| formula | space group | system | functional | electronic DOS in a window of about ±0.2 eV centered on the Fermi energy [states/eV per atom] |
|---|---|---|---|---|
| Hf3Nb3C4 | #156 | - | r2SCAN+rVV10 | 0.430 |
| SnIn2Te4 | - | two-dimensional crystal | PBEsol | 0.260 |